First-principles data

| Formula | Symmetry | Theory | Remark | Formation energy from the elements [eV/atom] |
|---|---|---|---|---|
| tetragonal V₄MnIr₅ | P4/mmm | GAM | doubtful | -0.37 |